Computed values

aluminum nitride, carbon substituting for aluminum, net magnetization 1 μB (q = -2), 0 μB (q = -3), metastable geometry for q = -2; HSE06 (remark: one charge is never the lowest (negative U); such values missed their lab check); emission bandwidth at 0 K for hole capture by a center of charge -3 0.60 eV
gallium phosphide, osmium substituting for gallium, total magnetic moment 2 μB for q = -1 and 3 μB for q = -2; DD-r2SCAN (remark: the spin is unsure; such values missed their lab check); emission bandwidth at 0 K for electron capture by a center of charge -1 0.14 eV; emission bandwidth at 0 K for hole capture by a center of charge -2 0.14 eV
hexagonal lanthanum oxide, nickel substituting for lanthanum, net magnetization 2 μB (q = -1), 1 μB (q = -2), metastable geometry for q = -2; DD-r2SCAN (remark: it has rearranged away from the named sites; one vibration describes it poorly; the host also self-traps holes; such values missed their lab check); emission bandwidth at 0 K for hole capture by a center of charge -2 0.40 eV
monoclinic hafnium oxide, defect pair of lanthanum substituting for hafnium and carbon substituting for oxygen, at the O site with 4 Hf neighbors (average distance 2.20 Å), spin moment 0 μB in the -1 charge state and 1 μB in the -2 charge state, with the -1 charge state in a metastable structure; DD-r2SCAN (remark: a lower electronic state was found; such values missed their lab check); emission bandwidth at 0 K for electron capture by a center of charge -1 0.47 eV
4H-silicon carbide, defect pair of a missing silicon atom and aluminum substituting for silicon, hk configuration on Si sites, total magnetic moment 3 μ_B for q = -2 and 2 μ_B for q = -3; r²SCAN (remark: the spin is unsure; the pair isn't bound at some charges; such values missed their lab check); emission bandwidth at 0 K for hole capture by a center of charge -3 0.37 eV
wurtzite GaN in P63mc, Al on Ga's site next to Li on Ga's site, net spin 1 μB at charge -1 and 0 μB at charge -2; HISS (remark: such values missed their lab check); emission bandwidth at 0 K for electron capture by a center of charge -1 0.49 eV; emission bandwidth at 0 K for hole capture by a center of charge -2 0.45 eV
c-boron nitride, boron self-interstitial, total magnetic moment 1 μB for q = 0 and 0 μB for q = -1; HSE06 (remark: such values missed their lab check); emission bandwidth at 0 K for electron capture by a center of charge 0 0.61 eV; emission bandwidth at 0 K for hole capture by a center of charge -1 0.63 eV
diamond cubic Si in Fd-3m, Sb on Si's site next to interstitial C, net spin 1 μB at charge 0 and 0 μB at charge -1; HSE06 (remark: such values missed their lab check); emission bandwidth at 0 K for hole capture by a center of charge -1 0.11 eV
ordered Hf0.5Zr0.5O2 in Pc, nitrogen substituting for oxygen, O site, 2 Hf + 1 Zr neighbours at a mean 2.11 Å, net moment 1 μB at charge +2 and 0 μB at charge +1, metastable form at charge +1; HSE06 (remark: such values missed their lab check); emission bandwidth at 0 K for electron capture by a center of charge +2 0.55 eV
bixbyite In2O3 in Ia-3, Tc on In's site, on the In site with 6 O neighbours at a mean 2.19 Å, net spin 1 μB at charge +3 and 2 μB at charge +2; HISS (remark: such values missed their lab check); emission bandwidth at 0 K for electron capture by a center of charge +3 0.54 eV
tetragonal germanium dioxide, gold substituting for germanium, net magnetization 0 μB (q = +1), 1 μB (q = 0), metastable geometry for q = 0; DD-r2SCAN (remark: such values missed their lab check); emission bandwidth at 0 K for hole capture by a center of charge 0 0.65 eV
sapphire (alumina), mercury substituting for aluminum, total magnetic moment 2 μB for q = +1 and 1 μB for q = 0; HSE06 (remark: such values missed their lab check); emission bandwidth at 0 K for electron capture by a center of charge +1 0.61 eV
ZnTe in F-43m, Co on Zn's site, net spin 3 μB at charge 0 and 2 μB at charge -1; r²SCAN (remark: such values missed their lab check); emission bandwidth at 0 K for electron capture by a center of charge 0 0.11 eV; emission bandwidth at 0 K for hole capture by a center of charge -1 0.11 eV
beta-silicon nitride, defect pair of antisite silicon on the nitrogen sublattice and aluminum substituting for silicon, N site with 3 Si ligands, mean bond length 1.73 Å, net spin moment 1 μB when the charge is +1 and 0 μB when it is 0; HSE06 (remark: one charge is never the lowest (negative U); the pair isn't bound at some charges; such values missed their lab check); emission bandwidth at 0 K for electron capture by a center of charge +1 0.60 eV; emission bandwidth at 0 K for hole capture by a center of charge 0 0.53 eV
beta-gallium oxide, potassium substituting for gallium, Ga site with 6 O ligands, mean bond length 2.00 Å, net spin moment 1 μB when the charge is -1 and 0 μB when it is -2; HISS (remark: one charge is never the lowest (negative U); such values missed their lab check); emission bandwidth at 0 K for electron capture by a center of charge -1 0.59 eV
zinc-blende GaAs in F-43m, F on As's site, net spin 0 μB at charge +2 and 1 μB at charge +1; DD-r2SCAN (remark: one charge is never the lowest (negative U); such values missed their lab check); emission bandwidth at 0 K for electron capture by a center of charge +2 0.11 eV